Simulation summary

crystal  system  functional  remark  result
aqueous Ge(GeH3)(SiH3)(OH)-SiH3 + F⁻ reaction (Ge–Si cleavage, SiGe cluster model)  3 further explicit waters, etchant at 1 mol/L, direct path with no adduct  ωB97M-V/C-PCM//B3LYP-D4  this method missed its lab check; no saddle was found, so a constrained structure stands in for it  relative Gibbs free energy of TS1 (Ge-F bond making, Ge-Si bond breaking, 25 °C, separated reactants = 0) 138.4 kJ/mol
chlorine-assisted activation HI* + Cl* → HCl* + I* on Mo(110) precovered with 8.9 Cl per nm²  1.12 nm² cell  RPBE//rev-vdW-DF2  it binds differently on the clean surface  transition-state energy relative to that on the clean surface, both referenced to the gas phase 3.07 eV
single gas-phase pair of neutral H and Cd atoms  lowest electronic state found, relative to the separate atoms  scalar-relativistic Hartree-Fock  not checked against measurements  E_int at R = 1.2 Å 2.896 eV; E_int at R = 1.3 Å 1.386 eV; E_int at R = 1.4 Å 0.425 eV; E_int at R = 1.5 Å -0.159 eV
gas-phase reaction BiMe2Et → BiMe2 + Et  -  a collision-limit estimate on r2SCAN-D4//PBE0-D3(BJ)  not checked against measurements  log10 of the upper limit to the high-pressure-limit rate constant (s⁻¹) at 200 °C -0.5; log10 of the upper limit to the high-pressure-limit rate constant (s⁻¹) at 300 °C 3.0; log10 of the upper limit to the high-pressure-limit rate constant (s⁻¹) at 400 °C 5.4